According to HSE06, Pb3SSe2 [C2/c] (remark: doubtful) has a CBM effective mass of 0.15 m_e.
According to PBEsol, Ga1 Li1 Pt1 Zr1 [F-43m] (+4.5% biaxial strain in the (001) plane, other dimensions held) has a strain-induced change in total energy of 53.16 meV atom⁻¹ and a ⟨σ_∥⟩ (tension positive) of 11.16 GPa.
At the SevenNet-l3i5 (machine-learned potential) level, Hg1 O1 Te3 Zn3 [R3m] shows a lowest q = 0 optical phonon frequency ν_opt (minus sign if imaginary) of -164.5 cm⁻¹.
According to PBEsol, Mo1 Nb2 W1 [Ama2] has an incompressibility of 233 GPa.
At the HSE06 level, Zr6RhSn [Pm-3] shows a density of states N(E) averaged over approximately E_F ± 0.2 eV of 0.898 states/eV per atom.
According to HSE06, Rb2AgAuTe2 [P-6m2] (on the lattice of K2AgAuTe2) (remark: without LO-TO splitting) has a maximum zone-center phonon frequency (no LO-TO splitting) of 150 cm⁻¹.
At the GFN1-xTB (tight binding) level, Au1 Nb7 [P4/mmm] shows a lowest q = 0 optical phonon frequency ν_opt (minus sign if imaginary) of 49.44 cm⁻¹.
According to PBEsol, O8 Si3 Sn1 [P-4] has a lowest q = 0 optical phonon frequency ν_opt (minus sign if imaginary) of 17.78 cm⁻¹, an orientationally averaged electronic relative permittivity ε_r,∞ of 2.466, a directionally averaged long-wavelength refractive index of 1.571 and an optical birefringence (extraordinary minus ordinary) of 0.035.